{"compound": "SnSi5", "space_group": "P3m1", "system": "+2.4% [0001]/[11-20] shear strain", "method": "GFN1-xTB (tight binding)", "wavenumber of the lowest-lying optical phonon at the Brillouin zone centre (negative if imaginary) [1/cm]": 51.04}
{"compound": "PbSi2N4", "space_group": "I-42d", "method": "PET-OMat-S (machine-learned potential)", "wavenumber of the lowest-lying optical phonon at the Brillouin zone centre (negative if imaginary) [1/cm]": 103.2}
{"compound": "CdSc2O4", "space_group": "Fd-3m", "system": "in the CdIn2O4 lattice", "method": "MACE-MPA-0 (machine-learned potential)", "wavenumber of the lowest-lying optical phonon at the Brillouin zone centre (negative if imaginary) [1/cm]": 101.8}
{"compound": "cubic CsO4Cl", "system": "+2.4% biaxial strain in (001), no Poisson relaxation", "method": "PBE", "remark": "doubtful", "wavenumber of the lowest-lying optical phonon at the Brillouin zone centre (negative if imaginary) [1/cm]": -30.38}
{"compound": "cubic perovskite YAlO3", "space_group": "Pm-3m", "method": "SevenNet-0+D3(BJ) (machine-learned potential)", "wavenumber of the lowest-lying optical phonon at the Brillouin zone centre (negative if imaginary) [1/cm]": -63.71}
{"compound": "Cs4ZnCl6", "space_group": "Im-3m", "method": "PET-MAD-S 1.6 (machine-learned potential)", "wavenumber of the lowest-lying optical phonon at the Brillouin zone centre (negative if imaginary) [1/cm]": 45.56}
{"compound": "ordered In0.5Ga0.5Sb", "space_group": "P3m1", "method": "PBEsol", "wavenumber of the lowest-lying optical phonon at the Brillouin zone centre (negative if imaginary) [1/cm]": 30.92}
{"compound": "Tl2BiSbTe4", "space_group": "C2/m", "method": "PET-OMat-S (machine-learned potential)", "wavenumber of the lowest-lying optical phonon at the Brillouin zone centre (negative if imaginary) [1/cm]": 29.42}
{"compound": "AuBeSb", "space_group": "P63mc", "method": "PET-MAD-S 1.6 (machine-learned potential)", "wavenumber of the lowest-lying optical phonon at the Brillouin zone centre (negative if imaginary) [1/cm]": 29.16}
{"compound": "ordered GeS0.75Se0.25", "space_group": "R-3m", "method": "PET-MAD-S 1.6 (machine-learned potential)", "wavenumber of the lowest-lying optical phonon at the Brillouin zone centre (negative if imaginary) [1/cm]": -135.7}
{"compound": "ordered Si0.5Ge0.5", "space_group": "P21/m", "system": "biaxially strained by -2% in the (001) plane", "method": "r2SCAN", "wavenumber of the lowest-lying optical phonon at the Brillouin zone centre (negative if imaginary) [1/cm]": 86.78}
{"compound": "ScGa2AlO6", "space_group": "R3", "method": "SevenNet-l3i5 (machine-learned potential)", "wavenumber of the lowest-lying optical phonon at the Brillouin zone centre (negative if imaginary) [1/cm]": 159.9}